When fluorine interstitial at the Ga-core 30-degree Shockley partial in GaAs (gallium arsenide) (No. 216) (Burgers vector 1/6⟨112⟩, line along ⟨110⟩, glide plane (111), core structure: glide set, with its core atoms paired along the line, one defect per 16.0 Å of line) is calculated with r2SCAN, the d_min(F–X) in bulk, X = any neighboring atom, charge state -1 is 2.30 Å and the q_Löwdin(F), bulk, defect charge -1 is -0.52 e.